Calculated properties

r2SCAN+rVV10 predicts that Cs₂KZrCl₆ (Fm3̄m) has an electron effective mass of 2.60 m₀.
r2SCAN+U gives Na₂CuRhF₈ (C2/m) a ΔH_f of -2.24 eV atom⁻¹.
r2SCAN+SOC predicts that Mg₃NiPd₁₂ (P4/mmm) has a magnetic anisotropy constant K of 0.12 MJ/m³, a magnetic anisotropy energy (MAE) of 0.18 meV per magnetic atom and a spin magnetisation of 0.10 T.
r²SCAN gives Mg₃MnH₇ (P6₃/mmc) an electron effective mass in the ab plane of 1.4 m₀ and a m_e*[001] of 1.3 m₀.
r²SCAN gives Y2Pt4P3 (I-4m2) an electronic DOS at the Fermi energy of 0.25 per eV per atom.
r2SCAN+rVV10 shifted to the HSE06 gap predicts that Cs₃SnPS₇ (P1̄) has a photon energy at which the direct absorption coefficient reaches 1 μm⁻¹ of 3.40 eV, a calculated optical absorption onset relative to E_g of 0.25 eV, a photon energy at which the direct absorption coefficient reaches 10 μm⁻¹ of 3.60 eV, an α at 589 nm (direct transitions only) of 0.00 per μm and an ideal solar cell efficiency for a 0.5 μm thick absorber with direct absorption only of 1.7 %.
r2SCAN+rVV10 predicts that KLi2LaI6 (R3) has a V_zz(K) of 0.69 ×10²¹ V/m², a K-site field-gradient asymmetry parameter of 0.00, a K quadrupolar coupling magnitude of 1.01 MHz, a highest NQR transition frequency for K of 0.504 MHz, a V_zz(La) of 2.24 ×10²¹ V/m² and a La-site field-gradient asymmetry parameter of 0.00.
r2SCAN+rVV10 shifted to the HSE06 gap predicts that C₂H₈N₂ (P2₁/c) has a photon energy at which the direct absorption coefficient reaches 1 μm⁻¹ of 6.29 eV, a calculated optical absorption onset relative to E_g of 0.28 eV, a photon energy at which the direct absorption coefficient reaches 10 μm⁻¹ of 6.59 eV, an α at 589 nm (direct transitions only) of 0.00 per μm and an ideal solar cell efficiency for a 0.5 μm thick absorber with direct absorption only of 0.0 %.
r²SCAN gives Tl2CuCdF6 (I4/mmm) a spacing between the uppermost valence band and the next one of like spin of 0.58 eV.
r2SCAN+U predicts that NASICON-type MnTi₄(PO₄)₆ has a C15 of -0.9 GPa.
r2SCAN+rVV10 predicts that PbCeAg2Cl8 (P2/m) has an average Bader volume per Ag atom of 19.4 Å³, an average Bader volume per Pb atom of 24.1 Å³, an average Bader volume per Ce atom of 18.0 Å³ and an average Bader volume per Cl atom of 30.6 Å³.
r²SCAN gives CsDy₂CuS₄ (Cmcm) a nearest-neighbour bond length d(Cu–S) of 2.33 Å, a nearest-neighbour bond length d(Dy–S) of 2.70 Å and a nearest-neighbour bond length d(Cs–S) of 3.32 Å.